SnSiC2 (space group P3m1), -2.25% biaxial strain in the (0001) plane by MACE-MPA-0 (machine-learned potential) → lowest zone-center optical phonon frequency (negative if imaginary) 154.0 1/cm
CsLuSeTe (space group Pmm2) by PET-MAD-S 1.6 (machine-learned potential) → lowest zone-center optical phonon frequency (negative if imaginary) 25.24 1/cm
Au2CuIn (space group No. 156) by SevenNet-l3i5 (machine-learned potential) → lowest zone-center optical phonon frequency (negative if imaginary) 45.17 1/cm
C11b MoSi2, +2.4% uniaxial strain along [001], other dimensions held by PET-MAD-S 1.6 (machine-learned potential) → lowest zone-center optical phonon frequency (negative if imaginary) 253.4 1/cm
SiTeO4 (space group No. 65) by MACE-MPA-0+D3(BJ) (machine-learned potential) → lowest zone-center optical phonon frequency (negative if imaginary) 34.90 1/cm
Ta10Ge3Si3 (space group Fmm2) by MACE-MPA-0 (machine-learned potential) → lowest zone-center optical phonon frequency (negative if imaginary) 90.40 1/cm
MgZnSe2 (space group No. 156), +0.8% biaxial strain in the (0001) plane by vdW-DF-cx → lowest zone-center optical phonon frequency (negative if imaginary) 52.39 1/cm
SnGe (space group No. 12) by GFN1-xTB (tight binding) → lowest zone-center optical phonon frequency (negative if imaginary) 13.01 1/cm
In2PAs (space group No. 115), +2% biaxial strain in the (100) plane, other dimensions held by PET-OMat-S (machine-learned potential) → lowest zone-center optical phonon frequency (negative if imaginary) 61.70 1/cm
Cd3Zn3S5Te (space group No. 156) by PET-OMAD-S (machine-learned potential) → lowest zone-center optical phonon frequency (negative if imaginary) 20.21 1/cm
Ge2SnSiO8 (space group Pmmm) by SevenNet-0 (machine-learned potential) → lowest zone-center optical phonon frequency (negative if imaginary) 105.3 1/cm
Ta3VO10 (space group P4mm) by PET-OMat-S (machine-learned potential) → lowest zone-center optical phonon frequency (negative if imaginary) -190.0 1/cm
Pb3HgSe4 (space group R-3m) by GFN1-xTB (tight binding) → lowest zone-center optical phonon frequency (negative if imaginary) 48.37 1/cm
CaZn5O6 (space group No. 115) by SevenNet-l3i5 (machine-learned potential) → lowest zone-center optical phonon frequency (negative if imaginary) 50.84 1/cm
SrZrO3 (space group No. 221), on the lattice of SrTiO3 by PET-OMAD-S+D3(BJ) (machine-learned potential) → lowest zone-center optical phonon frequency (negative if imaginary) -204.1 1/cm
CuSbF4 (space group No. 65) by PET-MAD-S 1.6 (machine-learned potential) → lowest zone-center optical phonon frequency (negative if imaginary) -195.4 1/cm
Cs3Ag2Cl5 (space group No. 123) by PET-MAD-S 1.6 (machine-learned potential) → lowest zone-center optical phonon frequency (negative if imaginary) -65.01 1/cm
TaNb3As2P2 (space group No. 8) by PET-OMat-S (machine-learned potential) → lowest zone-center optical phonon frequency (negative if imaginary) 123.2 1/cm
4H-GeC, -2% biaxial strain in the (0001) plane by DFT (r2SCAN) → lowest zone-center optical phonon frequency (negative if imaginary) 119.4 1/cm
TiS2 (space group No. 164), +2.4% biaxial strain in the (0001) plane by DFT-LDA → lowest zone-center optical phonon frequency (negative if imaginary) 167.7 1/cm
delafossite CuInO2 by DFT (PBEsol) → lowest zone-center optical phonon frequency (negative if imaginary) 125.2 1/cm
CaAuAs (space group No. 194) by DFT (r2SCAN) → lowest zone-center optical phonon frequency (negative if imaginary) 21.23 1/cm
Hf2GeSiS2 (space group No. 115) by PET-OMat-S (machine-learned potential) → lowest zone-center optical phonon frequency (negative if imaginary) 94.41 1/cm
FeNbO4 (space group No. 63) by MACE-MPA-0 (machine-learned potential) → lowest zone-center optical phonon frequency (negative if imaginary) 122.1 1/cm